Computed values

* cadmium(II) chromate (CdCrO4) (space group No. 141): HSE calculated direct gap E_g,dir 3.505 eV
* ordered Sn0.25Si0.75C (space group No. 215), +0.5% biaxial strain in the (111) plane: mBJ+SOC calculated direct gap E_g,dir 2.364 eV
* AlB5N6 (space group P-62m): HSE calculated direct gap E_g,dir 4.774 eV
* ordered Hf0.5Zr0.5O2 (space group No. 7), at 3 GPa: HSEsol calculated direct gap E_g,dir 5.372 eV
* PbZnSSe (space group No. 156), -3% uniaxial strain along [0001]: HSE06@PBE calculated direct gap E_g,dir 0.936 eV
* Mo4S3Se5 (space group Cm): HSE06@PBE calculated direct gap E_g,dir 1.628 eV
* GeZrO4 (space group No. 65), +2% uniaxial strain along [010]: GW (G0W0@LDA) calculated direct gap E_g,dir 3.110 eV
* gallium monosulfide (GaS), 2D sheet, on the lattice of GaSe: HSE06@PBE calculated direct gap E_g,dir 2.401 eV